Formula  Symmetry  System  Functional  Remark  Result
Y2Mo4O15  P21/c  O vacancy, site 4e at 0.28 0.65 0.08  r2SCAN with HSE06 band edges  further charges may be stable  number of unpaired electrons (q = +2) 0.00; number of unpaired electrons (q = +1) 1
orthorhombic CoAl₆  Cmcm, No. 63  (110) surface, top layer Al, then 2 Al  r2SCAN  -  isotropic part of the surface stress tensor (positive for tension) 3.4 N/m
SbTeSe4  P2/m  -  r2SCAN+rVV10  -  nearest-neighbour bond length d(Sb–Se) 2.79 Å; nearest-neighbour bond length d(Te–Se) 2.80 Å
TiPdAl  P63/mmc  (10-11) surface, ending in Al over Ti and, on the other side, ending in Pd over Ti  r2SCAN  -  surface energy γ̄ (mean of top and bottom surfaces) 2.01 J m-2; directionally averaged mean tensile surface stress f 1.6 N/m